- orthorhombic Cs3FH2 [Cmcm, orthorhombic]: DFT (LDA) photon energy at which the absorption coefficient reaches 10 μm⁻¹ 3.202 eV, optical reflectance for 589 nm light 10.46 %, n at 589 nm 1.956, optical constant k at λ = 589 nm 0.000, n at 193 nm 1.489, optical constant k at λ = 193 nm 0.613
- monoclinic Ag6O7Si2 [P2/c, monoclinic]: r²SCAN0 (remark: doubtful: the cell may not be fully relaxed) photon energy at which the absorption coefficient reaches 10 μm⁻¹ 3.675 eV, optical reflectance for 589 nm light 12.72 %, optical constant k at λ = 589 nm 0.000
- monoclinic Hg2SSe3Zn2 [Pm, monoclinic]: Hartree-Fock photon energy at which the absorption coefficient reaches 10 μm⁻¹ 7.558 eV, optical reflectance for 589 nm light 11.05 %, n at 589 nm 1.996, optical constant k at λ = 589 nm 0.000, n at 193 nm 2.304, optical constant k at λ = 193 nm 0.000
- trigonal CoH6NaRb2 [P-3m1, trigonal], +1.2% shear strain between [0001] and [1-100]: DFT-PBEsol photon energy at which the absorption coefficient reaches 10 μm⁻¹ 3.802 eV, optical reflectance for 589 nm light 11.01 %, n at 589 nm 1.991, optical constant k at λ = 589 nm 0.052, n at 193 nm 1.326, optical constant k at λ = 193 nm 0.630
- rhombohedral ordered Cd0.25Zn0.75O [R-3m, rhombohedral]: AK13 photon energy at which the absorption coefficient reaches 10 μm⁻¹ 3.037 eV, optical reflectance for 589 nm light 15.45 %, n at 589 nm 2.295, optical constant k at λ = 589 nm 0.014, n at 193 nm 2.182, optical constant k at λ = 193 nm 0.771
- alpha-GeS: HLE16 photon energy at which the absorption coefficient reaches 10 μm⁻¹ 2.480 eV, optical reflectance for 589 nm light 31.64 %, n at 589 nm 3.572, n at 193 nm 1.596, optical constant k at λ = 193 nm 2.597 [lab value: refractive index = 3.267 (at 589 nm)]
- Pb2CaB6O12 [R-3]: mBEEF photon energy at which the absorption coefficient reaches 10 μm⁻¹ 5.387 eV, optical reflectance for 589 nm light 8.183 %, n at 589 nm 1.801, optical constant k at λ = 589 nm 0.000, n at 193 nm 2.246, optical constant k at λ = 193 nm 0.771
- monoclinic CaO8P2Ti [C2/m, monoclinic], +3.6% biaxial strain in the (100) plane: mTASK photon energy at which the absorption coefficient reaches 10 μm⁻¹ 4.072 eV, optical reflectance for 589 nm light 7.711 %, n at 589 nm 1.769, optical constant k at λ = 589 nm 0.000, n at 193 nm 1.566, optical constant k at λ = 193 nm 0.539
- thortveitite (O7Sc2Si2), at 10 GPa: LC-ωPBE photon energy at which the absorption coefficient reaches 10 μm⁻¹ 13.08 eV, optical reflectance for 589 nm light 4.743 %, n at 589 nm 1.557, optical constant k at λ = 589 nm 0.000, n at 193 nm 1.611, optical constant k at λ = 193 nm 0.000 [lab value: O7Sc2Si2 (thortveitite, C2/m) at ambient pressure: refractive index = 1.793 (single crystal, at 589 nm, middle principal value)]
- tetragonal AsBiO4 [I41/amd, tetragonal], on the lattice of BiTaO4: DFT-HSE06 photon energy at which the absorption coefficient reaches 10 μm⁻¹ 4.601 eV, optical reflectance for 589 nm light 11.84 %, n at 589 nm 2.049, optical constant k at λ = 589 nm 0.000, n at 193 nm 2.122, optical constant k at λ = 193 nm 1.125 [lab value: unstrained AsBiO4 (β, I41/a): refractive index = 2.2 (at 589 nm, only one index listed)]
- AuS2Cl [C2221], +0.5% uniaxial strain along [100]: DD-r²SCANH photon energy at which the absorption coefficient reaches 10 μm⁻¹ 2.268 eV, optical reflectance for 589 nm light 33.07 %, n at 589 nm 3.703, optical constant k at λ = 589 nm 0.111, n at 193 nm 2.215, optical constant k at λ = 193 nm 0.971
- orthorhombic LaOSe [Cmce, orthorhombic], on the lattice of LaSO: evGW0@PBEsol photon energy at which the absorption coefficient reaches 10 μm⁻¹ 3.708 eV, optical reflectance for 589 nm light 18.73 %, n at 589 nm 2.526, optical constant k at λ = 589 nm 0.000, n at 193 nm 2.219, optical constant k at λ = 193 nm 1.081
- monoclinic AsLiSSe [Cm, monoclinic], +0.5% biaxial strain in the (100) plane: DFT-HSE06 photon energy at which the absorption coefficient reaches 10 μm⁻¹ 0.990 eV, optical reflectance for 589 nm light 40.24 %, n at 589 nm 3.427, optical constant k at λ = 589 nm 1.827, n at 193 nm 2.399, optical constant k at λ = 193 nm 1.448
- hexagonal Kr [P63/mmc, hexagonal]: r²SCAN+rVV10 photon energy at which the absorption coefficient reaches 10 μm⁻¹ 8.637 eV, optical reflectance for 589 nm light 3.639 %, n at 589 nm 1.471, optical constant k at λ = 589 nm 0.000, n at 193 nm 1.591, optical constant k at λ = 193 nm 0.000 [lab value: Kr (solid, Fm-3m): refractive index = 1.367 (at 589 nm, 67 K)]
- tetragonal CdSnTe4Zn2 [I-4, tetragonal]: DFT-PBEsol photon energy at which the absorption coefficient reaches 10 μm⁻¹ 1.398 eV, optical reflectance for 589 nm light 31.52 %, n at 589 nm 3.307, optical constant k at λ = 589 nm 0.876, n at 193 nm 1.188, optical constant k at λ = 193 nm 2.062
- rhombohedral Cl3Ge [R-3, rhombohedral], at 4 GPa: HSE06+D3 photon energy at which the absorption coefficient reaches 10 μm⁻¹ 5.071 eV, optical reflectance for 589 nm light 9.336 %, n at 589 nm 1.880, optical constant k at λ = 589 nm 0.000, n at 193 nm 2.421, optical constant k at λ = 193 nm 0.200
- Ti4Co3IrBi4 [P-43m]: DFT-HSE06 photon energy at which the absorption coefficient reaches 10 μm⁻¹ 2.213 eV, optical reflectance for 589 nm light 47.11 %, optical constant k at λ = 589 nm 0.197, n at 193 nm 1.860, optical constant k at λ = 193 nm 2.526
- orthorhombic BaO3Si [P212121, orthorhombic], +1.2% biaxial strain in the (001) plane: DFT-HSE06 photon energy at which the absorption coefficient reaches 10 μm⁻¹ 7.455 eV, optical reflectance for 589 nm light 6.239 %, n at 589 nm 1.666, optical constant k at λ = 589 nm 0.000, n at 193 nm 1.896, optical constant k at λ = 193 nm 0.001 [lab value: unstrained BaO3Si (P212121): refractive index = 1.67]
- KRuBi2O6 [R3]: TM (remark: doubtful) photon energy at which the absorption coefficient reaches 10 μm⁻¹ 1.176 eV, optical reflectance for 589 nm light 23.62 %, n at 589 nm 2.512, optical constant k at λ = 589 nm 0.907, n at 193 nm 1.520, optical constant k at λ = 193 nm 1.755
- rhombohedral AlB2Ga2N5 [R3m, rhombohedral]: DFT-HSE06 photon energy at which the absorption coefficient reaches 10 μm⁻¹ 5.771 eV, optical reflectance for 589 nm light 13.53 %, n at 589 nm 2.164, optical constant k at λ = 589 nm 0.000, n at 193 nm 2.676, optical constant k at λ = 193 nm 0.320
- monoclinic SeSnTeTl2 [P21/m, monoclinic]: MS2 (remark: doubtful) photon energy at which the absorption coefficient reaches 10 μm⁻¹ 1.016 eV
- orthorhombic CrPRu [Pnma, orthorhombic], at 5 GPa: DFT-PBEsol photon energy at which the absorption coefficient reaches 10 μm⁻¹ 0.708 eV, optical reflectance for 589 nm light 60.68 %, n at 589 nm 4.080, optical constant k at λ = 589 nm 3.962, n at 193 nm 1.963, optical constant k at λ = 193 nm 2.105
- orthorhombic C3H3BrO2 [Cmc21, orthorhombic], at 1 GPa: r²SCAN+D3(BJ) photon energy at which the absorption coefficient reaches 10 μm⁻¹ 3.106 eV, optical reflectance for 589 nm light 12.20 %, n at 589 nm 2.074, optical constant k at λ = 589 nm 0.000, n at 193 nm 1.743, optical constant k at λ = 193 nm 0.898
- rhombohedral Ag2HfO6S [R3, rhombohedral]: DFT-r2SCAN photon energy at which the absorption coefficient reaches 10 μm⁻¹ 3.356 eV, optical reflectance for 589 nm light 14.80 %, n at 589 nm 2.247, optical constant k at λ = 589 nm 0.084, n at 193 nm 2.188, optical constant k at λ = 193 nm 0.742
- trigonal AgCl6RbSi [P312, trigonal], at 4 GPa: TASK photon energy at which the absorption coefficient reaches 10 μm⁻¹ 6.906 eV, optical reflectance for 589 nm light 6.725 %, n at 589 nm 1.700, optical constant k at λ = 589 nm 0.000, n at 193 nm 1.973, optical constant k at λ = 193 nm 0.072
- coesite (O2Si), -1% biaxial strain in the (100) plane: DFT-PBEsol photon energy at which the absorption coefficient reaches 10 μm⁻¹ 7.478 eV, optical reflectance for 589 nm light 6.229 %, n at 589 nm 1.665, optical constant k at λ = 589 nm 0.000, n at 193 nm 1.899, optical constant k at λ = 193 nm 0.003 [lab value: unstrained O2Si (moganite, C2/c): refractive index = 1.52 (at 589 nm, mean index)]
- GeSiO3 [Pm-3m], on the lattice of GeTiO3: HSEsol photon energy at which the absorption coefficient reaches 10 μm⁻¹ 4.285 eV, optical reflectance for 589 nm light 17.82 %, n at 589 nm 2.461, optical constant k at λ = 589 nm 0.000, n at 193 nm 2.842, optical constant k at λ = 193 nm 2.204
- monoclinic H4Si [C2/c, monoclinic], at 8 GPa: HSE06+D3 photon energy at which the absorption coefficient reaches 10 μm⁻¹ 6.982 eV, optical reflectance for 589 nm light 9.602 %, n at 589 nm 1.898, optical constant k at λ = 589 nm 0.000, n at 193 nm 2.501, optical constant k at λ = 193 nm 0.038
- orthorhombic AgClH2O [Pmma, orthorhombic], -1% biaxial strain in the (001) plane: DFT-PBEsol photon energy at which the absorption coefficient reaches 10 μm⁻¹ 3.801 eV, optical reflectance for 589 nm light 12.06 %, n at 589 nm 2.064, optical constant k at λ = 589 nm 0.016, n at 193 nm 1.938, optical constant k at λ = 193 nm 0.715
- hexagonal Si2W, -1% uniaxial strain along [0001]: DFT-HSE06 photon energy at which the absorption coefficient reaches 10 μm⁻¹ 1.517 eV, optical reflectance for 589 nm light 52.86 %, n at 589 nm 5.886, optical constant k at λ = 589 nm 1.591, n at 193 nm 2.972, optical constant k at λ = 193 nm 3.793 [lab value: unstrained Si2W (C11b, I4/mmm): refractive index = 1.159 (single crystal, at 193.7 nm, in the basal plane, reflectivity and ellipsometry)]
- Ni2In-type F2Sr [P63/mmc, hexagonal], at 6 GPa: DFT-PBEsol photon energy at which the absorption coefficient reaches 10 μm⁻¹ 7.641 eV, optical reflectance for 589 nm light 6.117 %, n at 589 nm 1.657, optical constant k at λ = 589 nm 0.000, n at 193 nm 1.851, optical constant k at λ = 193 nm 0.002 [lab value: F2Sr (Fm-3m) at ambient pressure: refractive index = 1.44]
- HgCN2 [P21/c], -1.5% biaxial strain in the (001) plane: DFT-HSE06 photon energy at which the absorption coefficient reaches 10 μm⁻¹ 4.079 eV, optical reflectance for 589 nm light 14.10 %, n at 589 nm 2.203, optical constant k at λ = 589 nm 0.000, n at 193 nm 2.117, optical constant k at λ = 193 nm 0.664